Computed values

DFT (r2SCAN) run on phosphorus oxynitride (space group Cc) finished: mass density = 2.90 g/cm³, formation energy ΔE_cp relative to the most competing phases = 30 meV atom⁻¹, cohesion energy = 4.93 eV atom⁻¹
DFT (r2SCAN) run on Al2CuNi (space group Fm-3m) finished: mass density = 5.97 g/cm³, formation energy ΔE_cp relative to the most competing phases = 24 meV atom⁻¹, cohesion energy = 4.40 eV atom⁻¹, N(E_F) = 0.22 per eV per atom
DFT (PBE) run on DyPtAuIn (space group F-43m) finished: mass density = 13.51 g/cm³, formation energy ΔE_cp relative to the most competing phases = 47 meV atom⁻¹, N(E_F) = 0.47 per eV per atom
DFT (PBE) run on GeSb4Te4 (space group P-3m1) finished: mass density = 6.21 g/cm³, formation energy ΔE_cp relative to the most competing phases = 10 meV atom⁻¹, cohesion energy = 2.77 eV atom⁻¹, N(E_F) = 0.028 per eV per atom; vs experiment: GeSb4Te4 (trigonal): density 6.507 g/cm³ (calculated from X-ray cell)
r²SCAN+rVV10 run on YBiUO6 (space group P3m1) finished: mass density = 8.77 g/cm³, formation energy ΔE_cp relative to the most competing phases = 75 meV atom⁻¹, cohesion energy = 6.29 eV atom⁻¹
DFT (r2SCAN) run on ScRbSiO4 (space group I-4) finished: mass density = 2.79 g/cm³, formation energy ΔE_cp relative to the most competing phases = 33 meV atom⁻¹, cohesion energy = 6.07 eV atom⁻¹
DFT (PBE) run on Pt2SrSi (space group Cmcm) finished: mass density = 10.06 g/cm³, cohesion energy = 5.15 eV atom⁻¹, N(E_F) = 0.43 per eV per atom
DFT (r2SCAN) run on Tl2SrP4O12 (space group I-4) finished: mass density = 4.57 g/cm³, formation energy ΔE_cp relative to the most competing phases = -12 meV atom⁻¹, cohesion energy = 5.17 eV atom⁻¹